{"formula": "MnCo", "sg": "R-3m", "case": "uniaxial strain ∥ [11-20]: +1%", "xc": "DFT (PBE)", "c-axis lattice parameter [Å]": 12.10, "density [g cm⁻³]": 8.946, "average nearest-neighbor distance [Å]": 2.451, "shortest bond length from Co to its first coordination sphere [Å]": 2.451, "longest Co–neighbour distance in the first coordination sphere [Å]": 2.477, "mean transverse normal strain [%]": -0.253}
{"formula": "ordered In0.625Ga0.375P0.375Sb0.625", "sg": "Pm", "case": "(100)-plane biaxial strain: +2.4%", "xc": "DFT (PBEsol)", "elastic strain energy [meV/atom]": 8.149, "average in-plane normal stress (+ tensile, − compressive) [GPa]": 1.928}
{"formula": "NbWS4", "sg": "Cm", "case": "(100)-plane biaxial strain: -1%", "xc": "r²SCAN+D3(BJ)", "theoretical band-gap energy [eV]": 0.00}
{"formula": "Pb6SeS5", "sg": "C2/m", "case": "(010)-plane biaxial strain: -0.75%", "xc": "DFT (LDA)", "elastic strain energy [meV/atom]": 0.847, "average in-plane normal stress (+ tensile, − compressive) [GPa]": -0.802}